Simulation summary

1. zinc-blende CdS (space group F-43m), +1% biaxial strain in the (110) plane: Stillinger-Weber (force field) energy relative to the unstrained structure 2.059 meV/atom, average in-plane stress (σxx + σyy)/2 (tensile > 0) 1.311 GPa
2. orthorhombic Ba2Mn4PbGe3 (space group Amm2): PET-OMat-S (machine-learned potential) (remark: doubtful: it relaxed to a cell whose proportions differ from the given one's by over 8%) E_form -0.2 eV per atom
3. hexagonal Zr2S (space group P63/mmc), uniaxially strained by +0.75% along [0001]: DFT-PBEsol V/N 20 Å³/atom
4. tetragonal Sr2In2O5 (space group I-42m): WC calculated Eg (direct) 1.689 eV
5. rhombohedral YTiN2 (space group R-3m): PBEsol+DMFT calculated bandgap 0.0 eV
6. hexagonal CoTe (space group P63/mmc): DFT-r2SCAN DOS near EF (about ±0.2 eV) 0.745 states/eV per atom, average vF 3.572 10⁵ m/s
7. orthorhombic MgMnPt2 (space group Pmmm), under an applied pressure of 4.5 GPa: PBEsol+SOC total magnetic moment per atom 0.0 μB/atom
8. Cd4MgSeTe4 (space group I-4m2): r2SCAN+rVV10+SOC E_form -0.6 eV per atom